When Al1 Ga1 In1 P3 [Cm] (at 4 gigapascals) is calculated with PBEsol+D3(BJ), the atomic volume is 20.7 Å3/atom.

We ran PBEsol on RbAlO₂ (rubidium aluminate) [Fd3̄m] and found that its ν_VRH is 0.311, its longitudinal wave speed cL in a polycrystal is 6.409 km s⁻¹, its S-wave velocity of the polycrystalline material is 3.354 km s⁻¹ and its Debye temperature ΘD from the average sound velocity is 440.9 K.